| formula | space group | case | functional | remark | substitution energy [eV] |
|---|---|---|---|---|---|
| Sn4AsTe7 | P-3m1, #164 | phosphorus incorporated on the tellurium sublattice (PTe) (site 4 of 4), substitution level 1/21 | DFT-HSE06 | doubtful: it includes the strain energy of another functional's geometry | 0.77 |